First-principles data

r2SCAN-D4//rev-vdW-DF2 gives solid Cu3(C9H24N3Si2)2(hmds) (C9H24N3Si2 has SMILES CN(C)C(=N[Si](C)(C)C)[N-][Si](C)(C)C) (2 formula units per primitive cell of the C2/c molecular crystal) (remark: the same calculation in rev-vdW-DF2 missed its lab check on differences between like compounds; melting and decomposition are ignored; this method overstates metal-organics' vapor pressures, on average over tenfold) a log10 vapour pressure (Pa) at 25 °C of -7.5, a log10 vapour pressure (Pa) at 200 °C of 2.3, a log10 vapour pressure (Pa) at 250 °C of 3.9, a log10 vapour pressure (Pa) at 300 °C of 5.2 and a temperature for a sublimation pressure of 1 Torr of 467 K.

r2SCAN+rVV10//rev-vdW-DF2 predicts that solid Re(C5HMe4)O3 (C5HMe4 has SMILES Cc1c(C)c(C)[cH-]c1C) (molecular crystal, space group P21/c) (remark: the same calculation in rev-vdW-DF2 missed its lab check on differences between like compounds; melting and decomposition are ignored) has a log10 vapour pressure (Pa) at 25 °C of -6.3, a log10 vapour pressure (Pa) at 125 °C of -0.6, a log10 vapour pressure (Pa) at 175 °C of 1.3, a log10 vapour pressure (Pa) at 225 °C of 2.7 and a temperature for a sublimation pressure of 1 Torr of 476 K.

r2SCAN-D4//rev-vdW-DF2 predicts that solid Zr2(C8H13O3)2(OiPr)6 (C8H13O3 has SMILES CC([O-])=CC(=O)OC(C)(C)C) (2 formula units per primitive cell of the P-1 molecular crystal) (remark: the same calculation in rev-vdW-DF2 missed its lab check on differences between like compounds; melting and decomposition are ignored; this method overstates metal-organics' vapor pressures, on average over tenfold; a very soft mode may overstate the entropy and pressure) has a log10 vapour pressure (Pa) at 125 °C of 1.9.

rev-vdW-DF2 gives solid Zn(C11H22N2OPS)2 (C11H22N2OPS has SMILES CC(C)P([S-])(=NC(=O)N1CCCC1)C(C)C) (2 formula units per primitive cell of the P-1 molecular crystal) (remark: this method missed its lab check on differences between like compounds; melting and decomposition are ignored; this method overstates metal-organics' vapor pressures, on average over tenfold; a very soft mode may overstate the entropy and pressure; this functional's sublimation energies depend on the pseudopotentials) a log10 vapour pressure (Pa) at 225 °C of 0.6, a log10 vapour pressure (Pa) at 275 °C of 2.5 and a log10 vapour pressure (Pa) at 325 °C of 4.1.